Simulation summary

| compound | space group | functional | energy relative to the Pnma structure [meV/atom] |
|---|---|---|---|
| CSe2 | #33 | r2SCAN+rVV10 | 4.91 |
| IrGe | P63mc | RPA@r2SCAN | 663.9 |
| Rh2Ta | #141 | PET-OMat-S (machine-learned potential) | -5.88 |
| CO2 | #136 | r2SCAN+D3(BJ) | -3.49 |